Calculated properties

[rev-vdW-DF2] Ga5P2AsSb2 (Cm) (remark: doubtful: the gap is so narrow that the bands may be inverted): harmonic mean of the directional hole effective masses = 0.061 m_e
[PET-OMAD-S (machine-learned potential)] ZrNbSi2 (Pmc21) (remark: without LO-TO splitting): highest phonon wavenumber at q = 0 (without LO–TO splitting) = 419 cm-1
[r2SCAN] corundum-type In2O3, +4.5% shear strain between [1-100] and [0001] (remark: doubtful: two programs disagree under PBEsol): harmonic mean of the directional hole effective masses = 1.586 m_e
[PBE] AlCu2InO4 (No. 164) (remark: doubtful): harmonic mean of the directional hole effective masses = 3.428 m_e